K2 O3 Ti1 in #36; r²SCANh; volume 18.9 Å³ per atom